Simulation summary

compound  system  functional  remark  result
one vanadium atom on free-standing monolayer 1H-MoSe2 with oxygen in place of one selenium of the upper face  at the first-order saddle point of the penetration path  r2SCAN+rVV10  -  z (mid-plane of the sheet = 0) -0.92 angstrom; QB(V) 1.08 e; Hirshfeld magnetic moment of V 0.79 μB; total magnetic moment 1 μB; shortest V–O interatomic distance 2.03 angstrom; shortest V–Mo interatomic distance 2.05 angstrom
single Zr atom on freestanding GaS monolayer with one S vacancy in the top S layer  relaxed adsorption geometry, approach from above  r2SCAN+rVV10  this method missed its lab check  z (mid-plane of the sheet = 0) 2.96 angstrom